Simulation summary

Compound  System  Method  Remark  Chain tilt θ_t away from the perpendicular to the surface [°]
clean Mo(110) single-crystal surface  ordered monolayer of the carboxylic acid C11H5F17O2 (R-COOH → RCOO* + ½ H2, R = 1H,1H,2H,2H-perfluorodecyl), surface density 2.38 molecules per nm², 1 in each cell  rev-vdW-DF2  this kind of calculation missed its lab check; such tilts were far too large; a carboxylate has bent over, and binds through its carbon too  54
bare α-Al2O3(0001)  ordered monolayer of the phosphonic acid C8H19O3P (R-PO(OH)2 → RPO3H* + H*, R = octyl, H* on a surface anion), 2.56 molecules per nm², 1 per cell  rev-vdW-DF2  this kind of calculation missed its lab check; such tilts were far too large; protons moved, so the layer isn't quite the equation's product; includes a rearrangement of the surface  62
adsorbate-free monoclinic HfO2(001) surface  ordered monolayer of the phosphonic acid C11H25O4P (R-PO(OH)2 → RPO3H* + H*, R = 11-hydroxyundecyl, H* on a surface anion), surface density 3.79 molecules per nm², 1 in each cell  rev-vdW-DF2  this kind of calculation missed its lab check; such tilts were far too large; includes a rearrangement of the surface  49
clean Cu(111) single-crystal surface  ordered monolayer of the thiol C6HF5S (R-SH → RS* + ½ H2, R = pentafluorophenyl), surface density 2.6 molecules per nm², 1 in each cell  rev-vdW-DF2  this kind of calculation missed its lab check; without the metal adatoms that real thiolates bind; such tilts were far too large  51
clean W(110) single-crystal surface  ordered monolayer of the thiol C8H18S (R-SH → RS* + ½ H2, R = octyl), surface density 4.72 molecules per nm², 1 in each cell  rev-vdW-DF2  this kind of calculation missed its lab check; such tilts were far too large  35